Compound, Symmetry, System, Functional, D(E) averaged from about 0.4 eV below to about 0.4 eV above EF [states/eV per atom]
AsGa2In2Sb3, R3m, "lead at the indium position (site 2 of 2), sublattice concentration 1/8", DFT-PBE, 0.124